At the r²SCAN+rVV10 level, RbS2SeSiTl [No. 12] shows an electron effective mass of 1.10 m_0.
At the r²SCAN+rVV10 level, C2H4N4 [No. 9] shows an electron effective mass of 10.00 m_0.
According to r²SCAN+U, Cs4F10Ni3 [No. 64] has an electron effective mass of 24.00 m_0.
According to r²SCAN+rVV10, Sr2InSbS5 [Cmc21] has an electron effective mass of 0.50 m_0.
At the r²SCAN+rVV10 level, Rb2SeSnTe2 [No. 2] shows an electron effective mass of 1.50 m_0.
At the r2SCAN level, ordered Cs0.5K0.5C2N3 [No. 15] shows an electron effective mass of 0.71 m_0.
At the r²SCAN+rVV10 level, C17H14O2 [No. 9] shows an electron effective mass of 7.20 m_0.
At the r²SCAN+rVV10 level, C11H15N3O7 [No. 2] shows an electron effective mass of 10.00 m_0.
According to r2SCAN, Tl3ReClF6 [P4/mbm] has an electron effective mass of 0.59 m_0.
At the r2SCAN level, MgRh2Se4 [Fd-3m] shows an electron effective mass of 0.39 m_0.
At the r²SCAN+U+rVV10 level, TlCoSbCl6 [P312] shows an electron effective mass of 18.00 m_0.
According to r²SCAN+U, Fe2O7Rb8 [No. 14] has an electron effective mass of 0.51 m_0.
According to r2SCAN, CsK2O6 [No. 191] has an electron effective mass of 3.40 m_0.
At the r²SCAN+rVV10 level, C6H12N5NaO5 [No. 2] shows an electron effective mass of 9.90 m_0.
According to r²SCAN+rVV10, F3Sb [No. 44] has an electron effective mass of 1.70 m_0.
At the r2SCAN level, AsIrP [No. 4] shows an electron effective mass of 1.00 m_0.
At the r2SCAN level, Ag2F9Fr3 [No. 164] shows an electron effective mass of 4.50 m_0.
According to r2SCAN, AlO3Sc [No. 148] has an electron effective mass of 3.20 m_0.
At the r2SCAN level, F14H2MgSb2 [No. 62] shows an electron effective mass of 1.00 m_0.
In the lab, PbSe (Fm-3m) shows an electron mass of 0.3 m_e (average weighted mass). At the r²SCAN+rVV10 level, PbSe [No. 194] shows an electron effective mass of 0.27 m_0.
According to r2SCAN, BaGaO5Pa [No. 15] has an electron effective mass of 36.00 m_0.
At the r²SCAN+rVV10 level, K3PaS8 [No. 121] shows an electron effective mass of 13.00 m_0.
According to r²SCAN+rVV10, C7H5BrN2 [No. 14] has an electron effective mass of 4.20 m_0.
According to r2SCAN, Na2O6PuTl [No. 14] has an electron effective mass of 2.60 m_0.
At the r2SCAN level, HfO(SO4) [Pnma] shows an electron effective mass of 1.10 m_0.
According to r²SCAN+rVV10, C12H14O7 [P21] has an electron effective mass of 30.00 m_0.
According to r2SCAN, BaPaO3 [Pm-3m] has an electron effective mass of 0.61 m_0.
At the r²SCAN+rVV10 level, Cl8HgK2Re [No. 10] shows an electron effective mass of 2.80 m_0.
At the r2SCAN level, Ca4N2Te [No. 63] shows an electron effective mass of 0.65 m_0.
According to r2SCAN, Li4NdSe8Tm3 [No. 166] has an electron effective mass of 0.49 m_0.
According to r2SCAN, BO4V [No. 82] has an electron effective mass of 5.20 m_0.
According to r²SCAN+rVV10, Br2K4O [No. 139] has an electron effective mass of 0.43 m_0.